compound, symmetry, theory, result
MoRh₂Ir, Ama2, r2SCAN, "molybdenum 4d occupation number per atom 5.1; molybdenum 4d band centre (filled states only, Fermi level at zero) -3.50 eV; rhodium 4d occupation number per atom 8.2; rhodium 4d band centre (filled states only, Fermi level at zero) -3.48 eV; iridium 5d occupation number per atom 7.8; iridium 5d band centre (filled states only, Fermi level at zero) -3.95 eV"
La₂ScPt₇P₃, I4̄m2, r2SCAN, "platinum 5d occupation number per atom 8.9; platinum 5d band centre (filled states only, Fermi level at zero) -3.93 eV; phosphorus 3p occupation number per atom 3.6; phosphorus 3p band centre (filled states only, Fermi level at zero) -5.00 eV"
Sc₆Co₅Al₇, P6₃/mcm, r2SCAN, "scandium 3d occupation number per atom 1.9; scandium 3d band centre (filled states only, Fermi level at zero) -1.69 eV; cobalt 3d occupation number per atom 7.9; cobalt 3d band centre (filled states only, Fermi level at zero) -1.61 eV; aluminum 3p occupation number per atom 2.6; aluminum 3p band centre (filled states only, Fermi level at zero) -2.86 eV"
Sr₃Pd₂Au₂Ge₄, Immm, r2SCAN, "palladium 4d occupation number per atom 9.4; palladium 4d band centre (filled states only, Fermi level at zero) -3.12 eV; gold 5d occupation number per atom 9.6; gold 5d band centre (filled states only, Fermi level at zero) -5.01 eV; germanium 4s occupation number per atom 1.6; germanium 4s band centre (filled states only, Fermi level at zero) -8.57 eV"
Cu3Au-type Ag₃Au, -, r2SCAN, "silver 4d occupation number per atom 9.9; silver 4d band centre (filled states only, Fermi level at zero) -4.71 eV; gold 5d occupation number per atom 9.8; gold 5d band centre (filled states only, Fermi level at zero) -4.33 eV"
KZrSe2F, P21/m, r2SCAN+rVV10, potassium 3p occupation number per atom 6.0; band center ε_3p − E_VBM of occupied K states -12.88 eV; zirconium 4d occupation number per atom 2.3; band center ε_4d − E_VBM of occupied Zr states -2.97 eV; selenium 4p occupation number per atom 4.7; band center ε_4p − E_VBM of occupied Se states -1.76 eV
GdZnAl, P6₃/mmc, r2SCAN, "aluminum 3p occupation number per atom 2.7; aluminum 3p band centre (filled states only, Fermi level at zero) -2.04 eV"
Cs2Sb4O7, P-1, r2SCAN, oxygen 2p occupation number per atom 5.1; band center ε_2p − E_VBM of occupied O states -2.78 eV
TiTaCrIr, F-43m, r2SCAN, "titanium 3d occupation number per atom 2.8; titanium 3d band centre (filled states only, Fermi level at zero) -2.45 eV; tantalum 5d occupation number per atom 3.9; tantalum 5d band centre (filled states only, Fermi level at zero) -3.13 eV; chromium 3d occupation number per atom 5.4; chromium 3d band centre (filled states only, Fermi level at zero) -1.45 eV"
V₂Pd₅Pt₅, C2/m, r2SCAN, "vanadium 3d occupation number per atom 3.7; vanadium 3d band centre (filled states only, Fermi level at zero) -2.34 eV; palladium 4d occupation number per atom 9.3; palladium 4d band centre (filled states only, Fermi level at zero) -3.06 eV; platinum 5d occupation number per atom 8.9; platinum 5d band centre (filled states only, Fermi level at zero) -3.56 eV"
AgCrP₂Se₆, C2, r2SCAN+rVV10, silver 4d occupation number per atom 9.9; band center ε_4d − E_VBM of occupied Ag states -3.37 eV; chromium 3d occupation number per atom 4.7; band center ε_3d − E_VBM of occupied Cr states -2.41 eV; phosphorus 3p occupation number per atom 3.0; selenium 4p occupation number per atom 4.4
Y₈Cu, P6̄2m, r2SCAN, "yttrium 4d occupation number per atom 2.1; yttrium 4d band centre (filled states only, Fermi level at zero) -0.91 eV; copper 3d occupation number per atom 9.7; copper 3d band centre (filled states only, Fermi level at zero) -3.23 eV"